DFT results

compound & system & method & remark & Fermi contact term for ¹¹⁵In [MHz] & principal value of A(¹¹⁵In) with the smallest magnitude [MHz] & ¹¹⁵In hyperfine coupling tensor principal component (intermediate in magnitude) [MHz] & principal ¹¹⁵In hyperfine coupling constant of greatest magnitude [MHz] \\
\hline
amorphous mixed oxide of indium, gallium and zinc in the atomic proportions 2:1:1 & In atom (neighbours O at 2.06, 2.09, 2.11 and 2.32 Å; nearest metal Ga at 3.13 Å; 1.92 Å from the defect) with the most spin in its sphere at an O vacancy (charge +1; the missing O was bonded to 4 In; nearest metals In at 1.9 Å, In at 2.3 Å, In at 2.5 Å, In at 2.7 Å and In at 3.6 Å) & r2SCAN meta-GGA & not checked against measurements; a learned potential made the glass; this method's Ga and In couplings were 30 to 70% too small in two measured radicals; the isotropic part lacks core polarization; this form is never the stable one in HSE06 & 2329 & 2251 & 2252 & 2483 \\
amorphous InGaZnO4 & In atom (neighbours O at 2.09, 2.11, 2.11, 2.20 and 2.39 Å; nearest metal Zn at 3.28 Å; 2.47 Å from the defect) at an O vacancy holding one H (charge 0; as H on metal; the missing O was bonded to 3 In and 1 Ga; nearest metals Ga at 1.7 Å, In at 2.0 Å, In at 2.3 Å, In at 2.5 Å and Ga at 3.4 Å) & r2SCAN meta-GGA & not checked against measurements; a learned potential made the glass; this method's Ga and In couplings were 30 to 70% too small in two measured radicals; the isotropic part lacks core polarization; this form is never the stable one in HSE06 & 203 & 200 & 201 & 208 \\
amorphous mixed oxide of indium, gallium and zinc in the atomic proportions 10:1:1 & In atom (neighbours O at 2.10, 2.10, 2.10 and 2.10 Å; nearest metal Ga at 3.26 Å; 3.96 Å from the defect) at an O vacancy holding one H (charge 0; as H on metal; the missing O was bonded to 3 In; nearest metals In at 2.1 Å, In at 2.1 Å, In at 3.1 Å, In at 3.7 Å and Ga at 3.7 Å) & HSE06 on r2SCAN geometries & not checked against measurements; a learned potential made the glass; it may ionize in a larger cell; this method's Ga and In couplings were 30 to 70% too small in two measured radicals; the isotropic part lacks core polarization; this form is never the stable one in HSE06 & 181 & 180 & 180 & 184 \\
amorphous mixed oxide of indium, gallium and zinc in the atomic proportions 2:3:1 & In atom (neighbours O at 2.11, 2.11, 2.12, 2.19 and 2.25 Å; nearest metal In at 3.14 Å; 2.17 Å from the defect) at an O vacancy (charge +1; the missing O was bonded to 3 In; nearest metals In at 1.7 Å, In at 2.2 Å, In at 2.3 Å, Ga at 3.1 Å and Zn at 3.4 Å) & HSE06 on r2SCAN geometries & not checked against measurements; a learned potential made the glass; this method's Ga and In couplings were 30 to 70% too small in two measured radicals; the isotropic part lacks core polarization; this form is never the stable one in HSE06 & 385 & 366 & 370 & 418 \\
amorphous In-Ga-Zn oxide (In:Ga:Zn = 3:2:1) & In atom (neighbours O at 2.09, 2.09, 2.13, 2.13 and 2.38 Å; nearest metal Ga at 3.03 Å; 2.26 Å from the defect) at an O vacancy (charge +1; the missing O was bonded to 3 In and 1 Ga; nearest metals In at 1.9 Å, In at 2.3 Å, In at 2.5 Å, Ga at 2.8 Å and In at 3.8 Å) & LAK on r2SCAN geometries & not checked against measurements; a learned potential made the glass; it may ionize in a larger cell; the isotropic part lacks core polarization; this form is never the stable one in HSE06 & 489 & 470 & 471 & 525 \\
amorphous In-Ga oxide (In:Ga = 1:2) & In atom (neighbours O at 2.06, 2.11, 2.14, 2.16 and 2.22 Å; nearest metal In at 2.95 Å; 2.22 Å from the defect) at an O vacancy (charge +1; the missing O was bonded to 2 In and 2 Ga; nearest metals Ga at 1.8 Å, In at 2.1 Å, In at 2.2 Å, Ga at 2.5 Å and Ga at 3.8 Å) & LAK on r2SCAN geometries & not checked against measurements; a learned potential made the glass; the isotropic part lacks core polarization; this form is never the stable one in HSE06 & 48.0 & 38.0 & 39.0 & 68.0 \\
amorphous In-Zn oxide (In:Zn = 2:1) & In atom (neighbours O at 2.08, 2.12, 2.14 and 2.15 Å; H at 1.86 Å; nearest metal Zn at 3.13 Å; 1.86 Å from the defect) at an O vacancy holding two H (charge +1; as two H on metals; the missing O was bonded to 2 In and 2 Zn; nearest metals Zn at 2.1 Å, In at 2.3 Å, In at 2.5 Å, In at 3.0 Å and Zn at 3.3 Å) & HSE06 on r2SCAN geometries & a learned potential made the glass; the structure isn't a minimum in HSE06; this method's Ga and In couplings were 30 to 70% too small in two measured radicals; the isotropic part lacks core polarization; this form is never the stable one in HSE06 & -194 & -174 & -201 & -208 \\
amorphous mixed oxide of indium, gallium and zinc in the atomic proportions 1:3:2 & In atom (neighbours O at 2.06, 2.14, 2.24, 2.27, 2.34 and 2.46 Å; nearest metal Ga at 2.97 Å; 6.35 Å from the defect) at an O vacancy holding one H (charge 0; as H on metal; the missing O was bonded to 2 Ga and 1 Zn; nearest metals Ga at 1.7 Å, Zn at 2.0 Å, Ga at 2.8 Å, Ga at 3.3 Å and Ga at 3.3 Å) & HSE06 on r2SCAN geometries & not checked against measurements; a learned potential made the glass; it may ionize in a larger cell; this method's Ga and In couplings were 30 to 70% too small in two measured radicals; the isotropic part lacks core polarization; this form is never the stable one in HSE06 & 52.6 & 51.9 & 51.9 & 54.1 \\
amorphous ternary oxide containing indium and zinc in a mole ratio of 1 to 2 & In atom (neighbours O at 2.10, 2.16, 2.20 and 2.37 Å; nearest metal Zn at 2.94 Å; 1.84 Å from the defect) with the most spin in its sphere at an O vacancy (charge +1; the missing O was bonded to 2 In and 2 Zn; nearest metals In at 1.8 Å, Zn at 2.0 Å, In at 2.6 Å, Zn at 3.0 Å and Zn at 3.0 Å) & HSE06 on r2SCAN geometries & not checked against measurements; a learned potential made the glass; this method's Ga and In couplings were 30 to 70% too small in two measured radicals; the isotropic part lacks core polarization; this form is never the stable one in HSE06 & 2956 & 2862 & 2871 & 3135 \\
amorphous ternary oxide containing indium and gallium in a mole ratio of 1 to 1 & In atom (neighbours O at 2.04, 2.05, 2.11 and 2.14 Å; nearest metal Ga at 3.35 Å; 4.82 Å from the defect) at an O vacancy (charge +1; the missing O was bonded to 3 Ga; nearest metals Ga at 1.9 Å, Ga at 2.1 Å, Ga at 2.3 Å, Ga at 3.3 Å and In at 3.4 Å) & LAK on r2SCAN geometries & not checked against measurements; a learned potential made the glass; the structure isn't a minimum in HSE06; it may ionize in a larger cell; the isotropic part lacks core polarization; this form is never the stable one in HSE06 & 115 & 111 & 112 & 121 \\
In2O3 with an amorphous structure & In atom (neighbours O at 2.11, 2.12, 2.12, 2.14 and 2.33 Å; nearest metal In at 3.19 Å; 3.94 Å from the defect) at an O vacancy holding one H (charge 0; as H on metal; the missing O was bonded to 3 In; nearest metals In at 2.1 Å, In at 2.5 Å, In at 2.5 Å, In at 3.3 Å and In at 3.6 Å) & r2SCAN meta-GGA & not checked against measurements; a learned potential made the glass; it may ionize in a larger cell; this method's Ga and In couplings were 30 to 70% too small in two measured radicals; the isotropic part lacks core polarization; this form is never the stable one in HSE06 & 64.3 & 54.6 & 56.0 & 82.3 \\
amorphous mixed oxide of indium, gallium and zinc in the atomic proportions 3:1:1 & In atom (neighbours O at 2.07, 2.12 and 2.15 Å; nearest metal Ga at 3.15 Å; 1.52 Å from the defect) with the most spin in its sphere at an O vacancy (charge +1; the missing O was bonded to 2 In and 1 Zn; nearest metals In at 1.5 Å, In at 2.5 Å, Zn at 2.7 Å, Ga at 3.2 Å and In at 3.5 Å) & LAK on r2SCAN geometries & not checked against measurements; a learned potential made the glass; the isotropic part lacks core polarization; this form is never the stable one in HSE06 & 6808 & 6697 & 6703 & 7024 \\
amorphous mixed oxide of indium, gallium and zinc in the atomic proportions 1:1:2 & In atom (neighbours O at 2.08, 2.12, 2.12, 2.14 and 2.57 Å; nearest metal Zn at 3.08 Å; 4.21 Å from the defect) at an O vacancy (charge +1; the missing O was bonded to 1 In, 1 Ga and 2 Zn; nearest metals Zn at 1.7 Å, Zn at 2.0 Å, In at 2.3 Å, Ga at 2.9 Å and Ga at 3.7 Å) & LAK on r2SCAN geometries & not checked against measurements; a learned potential made the glass; the isotropic part lacks core polarization; this form is never the stable one in HSE06 & 60.0 & 58.9 & 59.2 & 62.0 \\
amorphous mixed oxide of indium, gallium and zinc in the atomic proportions 2:1:3 & In atom (neighbours O at 2.07, 2.16, 2.26, 2.29 and 2.60 Å; nearest metal Zn at 2.97 Å; 1.76 Å from the defect) with the most spin in its sphere at an O vacancy (charge +1; the missing O was bonded to 2 In and 2 Zn; nearest metals In at 1.8 Å, Zn at 1.8 Å, Zn at 2.4 Å, In at 2.4 Å and Zn at 3.7 Å) & HSE06 on r2SCAN geometries & not checked against measurements; a learned potential made the glass; it may ionize in a larger cell; this method's Ga and In couplings were 30 to 70% too small in two measured radicals; the isotropic part lacks core polarization; this form is never the stable one in HSE06 & 3551 & 3462 & 3467 & 3723 \\
amorphous mixed oxide of indium, gallium and zinc in the atomic proportions 1:4:1 & In atom (neighbours O at 2.06, 2.07, 2.13, 2.18 and 2.21 Å; nearest metal Ga at 3.08 Å; 4.65 Å from the defect) at an O vacancy (charge +1; the missing O was bonded to 1 In and 3 Ga; nearest metals Ga at 1.8 Å, Ga at 2.1 Å, Ga at 2.5 Å, In at 2.5 Å and Ga at 3.2 Å) & r2SCAN meta-GGA & not checked against measurements; a learned potential made the glass; this method's Ga and In couplings were 30 to 70% too small in two measured radicals; the isotropic part lacks core polarization; this form is never the stable one in HSE06 & 103 & 101 & 101 & 106 \\
amorphous mixed oxide of indium, gallium and zinc in the atomic proportions 4:1:1 & In atom (neighbours O at 2.08, 2.12, 2.22, 2.27 and 2.32 Å; nearest metal In at 2.83 Å; 1.8 Å from the defect) with the most spin in its sphere at an O vacancy (charge +1; the missing O was bonded to 3 In; nearest metals In at 1.8 Å, In at 2.3 Å, In at 2.7 Å, In at 3.8 Å and In at 3.9 Å) & HSE06 on r2SCAN geometries & not checked against measurements; a learned potential made the glass; it may ionize in a larger cell; this method's Ga and In couplings were 30 to 70% too small in two measured radicals; the isotropic part lacks core polarization; this form is never the stable one in HSE06 & 1835 & 1784 & 1785 & 1937 \\
amorphous mixed oxide of indium, gallium and zinc in the atomic proportions 3:1:2 & In atom (neighbours O at 2.03, 2.08, 2.16, 2.19 and 2.21 Å; nearest metal Zn at 3.13 Å; 2.21 Å from the defect) at an O vacancy (charge +1; the missing O was bonded to 2 In, 1 Ga and 1 Zn; nearest metals Ga at 1.8 Å, In at 2.2 Å, In at 2.6 Å, Zn at 2.7 Å and Ga at 3.7 Å) & LAK on r2SCAN geometries & not checked against measurements; a learned potential made the glass; it may ionize in a larger cell; the isotropic part lacks core polarization; this form is never the stable one in HSE06 & 39.0 & 31.0 & 32.0 & 54.0 \\
amorphous mixed oxide of indium, gallium and zinc in the atomic proportions 1:2:1 & In atom (neighbours O at 2.07, 2.11, 2.21, 2.23 and 2.28 Å; nearest metal Ga at 2.98 Å; 3.61 Å from the defect) at an O vacancy holding one H (charge 0; as H on metal; the missing O was bonded to 1 In and 2 Ga; nearest metals Ga at 1.9 Å, In at 2.6 Å, Ga at 2.7 Å, In at 3.0 Å and In at 3.6 Å) & LAK on r2SCAN geometries & not checked against measurements; a learned potential made the glass; the isotropic part lacks core polarization; this form is never the stable one in HSE06 & 20.5 & 18.4 & 19.5 & 23.5 \\
amorphous In-Ga-Zn oxide (In:Ga:Zn = 2:1:2) & In atom (neighbours O at 2.07, 2.09, 2.14, 2.25 and 2.29 Å; nearest metal Ga at 3.02 Å; 5.42 Å from the defect) at an O vacancy (charge +1; the missing O was bonded to 2 In, 1 Ga and 1 Zn; nearest metals Ga at 1.8 Å, Zn at 1.9 Å, In at 2.7 Å, In at 2.7 Å and Zn at 3.3 Å) & LAK on r2SCAN geometries & not checked against measurements; a learned potential made the glass; the isotropic part lacks core polarization; this form is never the stable one in HSE06 & 28.3 & 27.7 & 28.2 & 29.1 \\
amorphous ternary oxide containing indium and zinc in a mole ratio of 5 to 1 & In atom (neighbours O at 2.10, 2.12, 2.15, 2.18 and 2.22 Å; nearest metal In at 3.20 Å; 3.93 Å from the defect) at an O vacancy (charge +1; the missing O was bonded to 3 In; nearest metals In at 2.1 Å, In at 2.5 Å, In at 2.6 Å, In at 3.1 Å and In at 3.3 Å) & HSE06 on r2SCAN geometries & not checked against measurements; a learned potential made the glass; it may ionize in a larger cell; this method's Ga and In couplings were 30 to 70% too small in two measured radicals; the isotropic part lacks core polarization; this form is never the stable one in HSE06 & 136 & 135 & 135 & 138 \\
amorphous mixed oxide of indium, gallium and zinc in the atomic proportions 1:3:6 & In atom (neighbours O at 2.13, 2.13, 2.15, 2.16, 2.23 and 2.27 Å; nearest metal Zn at 3.07 Å; 3.29 Å from the defect) at an O vacancy holding one H (charge 0; as H on metal; the missing O was bonded to 1 Ga and 3 Zn; nearest metals Ga at 1.8 Å, Zn at 2.0 Å, Zn at 2.0 Å, Zn at 2.6 Å and In at 3.3 Å) & LAK on r2SCAN geometries & not checked against measurements; a learned potential made the glass; the isotropic part lacks core polarization; this form is never the stable one in HSE06 & 42.2 & 40.1 & 40.2 & 46.3 \\
amorphous mixed oxide of indium, gallium and zinc in the atomic proportions 5:1:6 & In atom (neighbours O at 2.13, 2.15, 2.15, 2.22, 2.24 and 2.26 Å; nearest metal Zn at 2.97 Å; 4.42 Å from the defect) at interstitial H (charge 0; as H on metal; nearest metals Zn at 1.7 Å, In at 2.3 Å, In at 2.5 Å, In at 3.1 Å and Zn at 3.2 Å) & LAK on r2SCAN geometries & a learned potential made the glass; the structure isn't a minimum in HSE06; the isotropic part lacks core polarization; this form is never the stable one in HSE06 & -35.2 & -33.1 & -35.7 & -36.9 \\
amorphous mixed oxide of indium, gallium and zinc in the atomic proportions 4:2:3 & In atom (neighbours O at 2.06, 2.12, 2.15, 2.18 and 2.57 Å; nearest metal Ga at 3.08 Å; 2.17 Å from the defect) at an O vacancy (charge +1; the missing O was bonded to 3 In; nearest metals In at 1.9 Å, In at 2.2 Å, In at 2.3 Å, Ga at 3.0 Å and Zn at 3.1 Å) & r2SCAN meta-GGA & not checked against measurements; a learned potential made the glass; it may ionize in a larger cell; this method's Ga and In couplings were 30 to 70% too small in two measured radicals; the isotropic part lacks core polarization; this form is never the stable one in HSE06 & 652 & 632 & 633 & 691 \\